GaIrTiZn in F4̄3m
functional: DFT-r2SCAN
computed energy band gap: 0.42 eV

Cu₄TiMg in F4̄3m
functional: optPBE-vdW
νH: 0.299
longitudinal wave speed cL in a polycrystal: 5.315 km/s
aggregate shear-wave velocity VS: 2.847 km/s
elastic Debye temperature θD: 391.6 K

ilmenite-type TiZnO₃
functional: DFT-r2SCAN
static dielectric constant: 24.4
experimental value: static permittivity 21 (ceramic, at microwave frequency)

YKO₂ in P6₃/mmc
functional: DFT (LDA)
computed lowest direct bandgap: 4.230 eV